Computed values

AgCuCl6 (P-1) by r²SCAN+rVV10 => b-axis electron effective mass 1.3 m_e, effective mass of electrons at an angle of 12° to [10−1] 17 m_e
La2Pd2Ge (Immm) by r²SCAN => reflectance (λ = 450 nm) 46 %, reflectance (λ = 550 nm) 50 %, reflectance (λ = 633 nm) 50 %, reflectance (λ = 650 nm) 50 %
TaNbGaC (P-3m1) by r²SCAN => unscreened Drude ħω_p 4.72 eV, unscreened plasma energy (minimum over polarisation directions) 2.76 eV, lowest plasmon energy 20.28 eV, total solar absorptance of an opaque surface 47 %, VLT (10 nm film) 26 %, width of the energy range where the principal components of Re ε differ in sign 0.00 eV
LiMnO(AsO4) (P-1) by r²SCAN+U => ΔE_f -1.79 eV per atom
Ba2PaIrO6 (Fm-3m) by r²SCAN => V/N 15.0 A^3/atom
ScMgNi (Cmcm) by r²SCAN => reflectance dip wavelength 400 nm, dip reflectance 49 %
CaY2Ni9 (R3m) by r²SCAN (remark: metallic, and in good metals electrons carry most of the heat) => ratio of bulk modulus to shear modulus 2.31, P-wave velocity V_P 5.39 km/s, transverse sound velocity 2.82 km/s, average speed of sound 3.16 km/s, Debye temperature 389 K, minimal lattice thermal conductivity (k_min) 1.1 W/mK
CsRb(O2)Cl (Cm) by r²SCAN+rVV10 => b-axis electron effective mass 6.2 m_e, electron m* at 7° relative to the a axis 6.2 m_e, m_e* at 7° from the ab-plane normal 33 m_e